DFT results

DFT (r2SCAN) run on yttrium palladium borocarbide in I4/mmm, No. 139 finished: electronic density of states near the Fermi level (within about 0.2 eV) = 0.447 states/eV per atom, Drude plasma energy ħω_p averaged over directions = 5.011 eV, basal-plane Drude plasma energy ħω_p = 4.907 eV, Drude plasma frequency for light polarized along c = 5.215 eV, direction-averaged ρλ = 10.76 10⁻¹⁶ Ω m², basal-plane ρλ = 10.99 10⁻¹⁶ Ω m²
hybrid DFT (HSE06) run on ZnTi3 in I4/mmm, No. 139 finished: electronic density of states near the Fermi level (within about 0.2 eV) = 0.670 states/eV per atom, Fermi-surface average of vF = 2.594 10⁵ m/s